First-principles data

C_Si near the interface of SiO2 on polar 4H-SiC faces, structure model 3, within the 4H-SiC layer, 1.6 Å from its C-polar (000-1) face adjoining SiO2 at interface 2, site bonded to 4 C | TASK (remark: one site in one model; includes a wider rearrangement of the stack; the same calculation in HSE06 missed its lab check) | defect level (0/-2) above EV of 4H-SiC 2.86 eV